Calculated properties

r²SCAN+rVV10 run on α-cristobalite SiO2(101) with 4.9 single silanols per nm², reaction O-H* + CoCl2(tmeda) → O-CoCl(tmeda)* + HCl (first ligand exchange; tmeda = tetramethylethylenediamine), 1.63 nm² cell (remark: this method missed its lab check on barriers; the saddle may be that of another motion) finished: activation barrier (from the adsorbed state) = 1.05 eV, transition-state energy (relative to the separated reactants) = -0.21 eV, reverse barrier (from the adsorbed products) = 0.07 eV, overall barrier (largest rise from any state to a later one, desorption included) = 1.20 eV
rev-vdW-DF2//r²SCAN+rVV10 run on β-Si3N4(0001) with NH2 at 6.0 × 10¹⁴ cm⁻² and NH at 6.0 × 10¹⁴ cm⁻², reaction N-Ti(NH2)2(NMe2)* + NH3 → N-Ti(NH2)3* + HNMe2 (co-reactant's ligand exchange; following N-H* + Ti(NMe2)4 → N-Ti(NMe2)3* + HNMe2 and then N-Ti(NMe2)3* + NH3 → N-Ti(NH2)(NMe2)2* + HNMe2 and then N-Ti(NH2)(NMe2)2* + NH3 → N-Ti(NH2)2(NMe2)* + HNMe2; the grafted Ti is bonded to one NH of the surface), simulation cell of area 1.50 nm² (remark: r2SCAN+rVV10 missed its lab check on barriers) finished: activation barrier (from the adsorbed state) = 0.97 eV, transition-state energy (relative to the separated reactants) = 0.54 eV, reverse barrier (from the adsorbed products) = 0.32 eV, overall barrier (largest rise from any state to a later one, desorption included) = 0.97 eV
ωB97M-V//r²SCAN+rVV10 run on Si(001)-(2×1):H surface, apart from the reacting sites, reaction SiH3* → SiH* + H2(g) (elimination from an adsorbed fragment; the group's H leaves with one of its own H atoms) at the two atoms of one dimer (Si-SiH3 and Si-H), surface supercell of 2.36 nm² (remark: not checked against measurements) finished: activation barrier (largest rise from a minimum to a saddle) = 2.22 eV, reverse barrier (largest rise from a minimum to a saddle) = 0.17 eV